At the HSE06 hybrid DFT level, Cl on O's site in Zn2SnO4 in P4122 (on the 8d site with 3 Zn + 1 Sn neighbours at a mean 2.04 Å) shows a nearest-neighbour Cl–Zn distance, charge state +1 of 2.36 Å and a chlorine displacement from the lattice site in the +1 charge state of 0.32 Å.